Calculated properties

Q: What does DFT (PBEsol) give for Ga4NP3 (space group Amm2)?
A: The formation energy is -0.28 eV per atom.

Task: estimate the DFT (PBEsol) result for Mg2SrCs2S4 (space group C2/m, no. 12).
Answer: formation energy -1.56 eV per atom

Task: estimate the DFT (PBEsol) result for ordered AlP0.75As0.25 (space group I-42m, no. 121).
Answer: formation energy -0.54 eV per atom

Task: estimate the r2SCAN meta-GGA result for ordered Ge0.2Si0.8C (space group Imm2, no. 44).
Answer: formation energy -0.22 eV per atom

Q: What does OFR2 give for Ga2ZnAgLa (space group I-4m2, no. 119)?
A: The formation energy is -0.52 eV per atom.

Q: What does r2SCAN meta-GGA give for CuCd2GaS4 (space group I-4)?
A: The formation energy is -0.77 eV per atom.

Q: What does MS-PBEl give for Y2RhNi (space group P4/mmm)?
A: The formation energy is -0.57 eV per atom.

Task: estimate the SG4 result for TiV4C4 (space group I4/m, no. 87).
Answer: formation energy -0.67 eV per atom

Task: estimate the GAM result for SnAuCu (space group R-3m, no. 166).
Answer: formation energy 0.10 eV per atom

Q: What does r2SCAN meta-GGA give for MgNb2Ir3 (space group P4/mmm)?
A: The formation energy is -0.55 eV per atom.

Q: What does optB88-vdW give for Mg2Cd2S3Se (space group P3m1) (remark: doubtful: it includes the strain energy of another functional's geometry)?
A: The formation energy is -1.17 eV per atom.

Task: estimate the HSE06 hybrid DFT result for AlIn3Ga2As2P4 (space group C2).
Answer: formation energy -0.43 eV per atom

Q: What does PET-OMat-S (machine-learned potential) give for Ga2In2SbN5 (space group R3m, no. 160)?
A: The formation energy is 0.08 eV per atom.

Q: What does MACE-MPA-0 (machine-learned potential) give for BaB2GeO6 (space group R-3, no. 148)?
A: The formation energy is -2.52 eV per atom.

Task: estimate the DFT-LDA result for ordered Mg0.2Cd0.2Zn0.6Te (space group Imm2, no. 44).
Answer: formation energy -0.46 eV per atom

Q: What does DFT-LDA give for SrRuO4F (space group C2/m)?
A: The formation energy is -1.97 eV per atom.